Simulation summary

MgAg3Zn [C2/c] was studied in r2SCAN meta-GGA, where its states at the Fermi level equals 0.26 per eV per atom.
NiPd5Ga2 [Pbam] was studied in r2SCAN meta-GGA, where its electrons per atom (filled shells, Ni 3d) equals 8.7, its band centre from the Fermi level (filled shells, Ni 3d) equals -2.02 eV, its electrons per atom (filled shells, Pd 4d) equals 9.3, its band centre from the Fermi level (filled shells, Pd 4d) equals -3.06 eV, its electrons per atom (filled shells, Ga 4s) equals 1.2 and its band centre from the Fermi level (filled shells, Ga 4s) equals -6.85 eV.
YNi4Pt8 [I4/mmm] was studied in r2SCAN meta-GGA, where its site moments (Y) equals -0.03 μB and its site moments (Ni) equals 0.96 μB.
Within r2SCAN meta-GGA, Rb3CmF8 [I4/mmm] is found to have a hole mass (in the ab plane) of 10 m_e and a hole mass (along c) of 18 m_e.
Within r2SCAN meta-GGA, SrMgIrO6 [P312] is found to have a magnetisation of 0.093 T and a spin polarisation at Fermi level of 90 %.
Within r2SCAN meta-GGA, Sr2Au6ZnGe [C2/m] is found to have an electrons per atom (filled shells, Au 5d) of 9.8, a band centre from the Fermi level (filled shells, Au 5d) of -4.71 eV, an electrons per atom (filled shells, Zn 3d) of 10, a band centre from the Fermi level (filled shells, Zn 3d) of -7.58 eV, an electrons per atom (filled shells, Ge 4s) of 1.7 and a band centre from the Fermi level (filled shells, Ge 4s) of -8.71 eV.
Within r2SCAN meta-GGA, LaRu2SnP [P4/nmm] is found to have a width of hyperbolic range of 0.00 eV and a mean interband ε2 from 800 to 2500 nm of 27.
Within r2SCAN meta-GGA, Ba2Pt6InAs [R-3m] is found to have a colour CIELAB (L*) of 75, a colour CIELAB (a*) of 1, a colour CIELAB (b*) of -3 and a colour CIELAB (C*) of 3.
Cs2K5O2Br3 [I4/mmm] was studied in r2SCAN+rVV10, where its mean Bader basin volume (Cs) equals 40.5 Å³, its mean Bader basin volume (K) equals 21.6 Å³, its mean Bader basin volume (O) equals 20.1 Å³ and its mean Bader basin volume (Br) equals 46.5 Å³.
Within r2SCAN+rVV10, Mg2TeSe [I-42d] is found to have a bulk over shear modulus of 2.95, a longitudinal sound speed of 4.23 km/s, a transverse sound speed of 2.05 km/s, a mean sound speed of 2.30 km/s, a Debye temperature of 222 K and a minimum lattice thermal conductivity of 0.49 W/(m K).
Within r2SCAN meta-GGA, Ba5Mg4Zn [P4/mmm] is found to have a wavelength (dip in reflectance) of 720 nm and a reflectance (dip in reflectance) of 46 %.
Zr2Mn [P-3m1] was studied in r2SCAN meta-GGA, where its resistivity times mean free path along worst axis equals 45.3 ×10⁻¹⁶ Ω m².
NbMnB4 [Pbam] was studied in r2SCAN meta-GGA, where its quadrupole coupling size (Mn) equals 20.5 MHz and its highest NQR line (Mn) equals 6.16 MHz.
Within r2SCAN meta-GGA, YCuIn [P6_3/mmc] is found to have an electrons per atom (filled shells, Y 4d) of 2.1, a band centre from the Fermi level (filled shells, Y 4d) of -2.16 eV, an electrons per atom (filled shells, Cu 3d) of 9.7, a band centre from the Fermi level (filled shells, Cu 3d) of -3.02 eV, an electrons per atom (filled shells, In 5s) of 1.2 and a band centre from the Fermi level (filled shells, In 5s) of -5.91 eV.
Within r2SCAN meta-GGA, ScCo4Sb2 [P4_2/mnm] is found to have a states at the Fermi level per eV per atom of its element (Sc 3d) of 0.31, a states at the Fermi level per eV per atom of its element (Co 3d) of 0.68, a states at the Fermi level per eV per atom of its element (Sb 5s) of 0.011 and a states at the Fermi level per eV per atom of its element (Sb 5p) of 0.14.
Within r2SCAN+rVV10, KTi3Bi5 [P6/mmm] is found to have a states at Fermi level with spin-orbit coupling of 0.58 per eV per atom.